Calculated properties

HSE06 gives ordered In0.2Al0.8Sb0.2As0.8 [Imm2, No. 44] (+1% (001) biaxial strain) a theoretical band gap Eg of 1.63 eV.

HSE06 predicts that HfV3Ru4 [P4/mmm, No. 123] (remark: doubtful) has a mean atomic volume of 14.4 Å³/atom.

r2SCAN predicts that CoNi3F4Br4 [Cm, No. 8] (remark: not the ground state) has a largest on-site spin moment of 2.605 μ_B.

PBEsol gives CsScGeBr3Cl3 [P1] a mean atomic volume of 35.1 Å³/atom.